According to DFT (PBEsol), substitutional nickel on the cobalt site in tetragonal Mn3Co (P4/mmm) (1 in 8) (remark: doubtful) has a ΔE_sub of 0.27 eV. At the r2SCAN meta-GGA level, trigonal HgZn3S3Te (11-20) (P3m1) (8.0 Å film) shows a γ_surf of 0.22 J/m². According to DFT (PBEsol), RbY2TlS4 (P-6m2) has a softest optical mode frequency at q = 0 (negative if unstable) of 42.17 1/cm. At the r2SCAN meta-GGA level, tetragonal BaIn4Bi2 (100) (P4_2/mnm) (9.1 Å film) shows a γ_surf of 0.32 J/m².